Computed values

Crystal & System & Method & Remark & Polar displacement of the metals along the armchair axis at s = 0.12 Å [Å] & Polar displacement of the metals along the armchair axis at s = 0.23 Å [Å] & Polar displacement of the metals along the armchair axis at s = 0.37 Å [Å] & Polar displacement of the metals along the armchair axis at s = 0.48 Å [Å] & Polar displacement of the metals along the armchair axis at s = 0.62 Å [Å] \\
\hline
single-layer SnS with the SnS structure & at +4% strain along the zigzag axis with the other axis held, uniform polarization reversal at fixed lattice, s is the path length over all atoms & r²SCAN+rVV10 & not checked against measurements & 0.38 & 0.30 & 0.21 & 0.12 & 0.00 \\